DFT results

We ran rVV10 on a two-dimensional (2D) nanosheet of monoclinic In2BiSbTe6 (space group Pm, No. 6) (1 layer) (remark: doubtful) and found that its ionization potential is 5.19 eV.
We ran r2SCAN+D3(BJ) on a two-dimensional (2D) nanosheet of monoclinic SiTe2 (silicon ditelluride) (space group P21/c, No. 14) (2 layers) and found that its ionization potential is 5.30 eV.
When a two-dimensional (2D) nanosheet of monoclinic Bi5SbSe2Te7 (space group Cm, No. 8) (1 layer) is calculated with r2SCAN+D3(BJ), the ionization potential is 5.43 eV.
When the (11-20) surface of Sr2CN2F2 (space group P-3m1) (10.0 Å film) is calculated with optB88-vdW, the ionization potential is 4.15 eV.
When a film with its surfaces parallel to the (010) planes of YAlO3 (yttrium orthoaluminate) (about 11 Å thick (on the ordered crystal's own axes), with Se for the outermost O) is calculated with HISS, the ionization potential is 6.22 eV.
When the (010) surface of monoclinic Zn2Fr2Te3 (space group C2/m, No. 12) (4.5 Å film) is calculated with DFT (r2SCAN) (remark: doubtful: the cells may differ in a second way, such as a distortion that only some of them made, so their differences needn't come from the stated change), the ionization potential is 4.44 eV.
When the (010) surface of Cs2SiH2F4 (space group C2/m) (5.9 Å film) is calculated with N12-SX, the ionization potential is 6.35 eV.
We ran hybrid DFT (HSE06) on a Co substitutional on Cr (CoCr) in a sheet of CrPS3Te (1 in 6) and found that its ionization potential is 6.55 eV.
We ran DFT (LDA) on a sheet of Sn2Se3S and found that its ionization potential is 6.23 eV.
We ran PBEsol+D3 on the (100) surface of tetragonal Zn2HgMg2Se5 (space group I-4m2, No. 119) (4.1 Å film) and found that its ionization potential is 5.58 eV.
We ran DFT (LDA) on a two-dimensional (2D) nanosheet of orthorhombic Pd2Se3 (space group Cmcm, No. 63) (1 layer) and found that its ionization potential is 4.89 eV.
We ran SOGGA on the (11-20) surface of YInSnBr6 (space group P312) (14.8 Å film) and found that its ionization potential is 5.92 eV.